Simulation summary

## NiAl (CsCl prototype), Σ5 (310)[001] symmetric tilt GB, Cu on Al site, solute coverage of one atom per 0.78 nm²
r2SCAN results
remark: not checked against measurements
segregation energy from a substitutional site in bulk NiAl (negative if bound) (most stable site): -0.52 eV